formula  space group  method  result  expt.
NiCrO4  Cmcm  r²SCAN+U shifted to the HSE06 gap  refractive index along the a axis at 589 nm 2.49; b-axis refractive index at 589 nm 2.49; refractive index at 589 nm for light polarized along c 2.42  -
AgGaCl4  P-42c  r²SCAN+rVV10 shifted to the HSE06 gap  n_⊥c (λ = 589 nm) 1.75; refractive index at 589 nm for light polarized along c 1.77  -
C28H26CuN4O6  P-1  r²SCAN+rVV10 shifted to the HSE06 gap  refractive index n at 49° from [010] (λ = 589 nm) 1.54; refractive index (589 nm, 27° from c) 1.86; refractive index at 589 nm for light polarized at 31° to a 1.96  -
C7H5ClN2O3  P21/c  r²SCAN+rVV10 shifted to the HSE06 gap  b-axis refractive index at 589 nm 1.73; refractive index (589 nm, 4° from c) 1.94; n(589 nm) nearly ⊥ bc 2.09  -
ZnNi2AsO6  P1  r²SCAN+U shifted to the HSE06 gap  refractive index n at 54° from [010] (λ = 589 nm) 2.26; refractive index (589 nm, 15° from c) 2.82; refractive index at 589 nm for light polarized at 16° to a 3.24  -
Na3PtF7  Cm  r²SCAN shifted to the HSE06 gap  index of refraction for 589 nm light polarized perpendicular to the bc-plane 1.49; refractive index at 589 nm for light polarized along c 1.54; b-axis refractive index at 589 nm 1.56  -
Na2TiO2S  C2/c  r²SCAN shifted to the HSE06 gap  refractive index along the a axis at 589 nm 1.89; refractive index n for 589 nm light polarised normal to (001) 2.01; b-axis refractive index at 589 nm 2.12  -
AgVCl6  R-3  r²SCAN shifted to the HSE06 gap  n_⊥c (λ = 589 nm) 2.26; refractive index at 589 nm for light polarized along c 1.75  -
C16H16N4O4  P-1  r²SCAN+rVV10 shifted to the HSE06 gap  refractive index at 589 nm for light polarized at 48° to a 1.54; refractive index n at 44° from [010] (λ = 589 nm) 2.04; refractive index at 589 nm for light polarized at 43° to a 2.09  -
CsK2Mn(PO4)2  C2/m  r²SCAN+U shifted to the HSE06 gap  refractive index at 589 nm for light polarized at 29° to a 1.66; refractive index (589 nm, 31° from c) 1.83; refractive index at 589 nm nearly normal to the ac plane 1.83  -
Ta2S3  P6322  r²SCAN shifted to the HSE06 gap  n_⊥c (λ = 589 nm) 4.58; refractive index at 589 nm for light polarized along c 4.17  -
Rb3ZnB5O10  P21/c  r²SCAN shifted to the HSE06 gap  refractive index (589 nm, 20° from c) 1.54; b-axis refractive index at 589 nm 1.56; refractive index at 589 nm for light polarized at 53° to a 1.57  -
K2FeCl5·H2O  Pnma  r²SCAN+U shifted to the HSE06 gap  refractive index along the a axis at 589 nm 1.76; b-axis refractive index at 589 nm 1.83; refractive index at 589 nm for light polarized along c 1.80  refractive index 1.75 (erythrosiderite, at 589 nm, single tabulated value), refractive index 1.75 (erythrosiderite, at 589 nm)
AgFeGe2O6  C2/c  r²SCAN+U shifted to the HSE06 gap  refractive index at 589 nm for light polarized along c 1.95; b-axis refractive index at 589 nm 1.99; index of refraction for 589 nm light polarized perpendicular to the bc-plane 2.01  -
PbC2O4·2H2O  Pnma  r²SCAN+rVV10 shifted to the HSE06 gap  refractive index along the a axis at 589 nm 1.78; b-axis refractive index at 589 nm 1.76; refractive index at 589 nm for light polarized along c 1.79  -
RbGd(SO4)2  P2/c  r²SCAN shifted to the HSE06 gap  refractive index (589 nm, 24° from c) 1.56; b-axis refractive index at 589 nm 1.59; refractive index at 589 nm for light polarized at 18° to a 1.60  -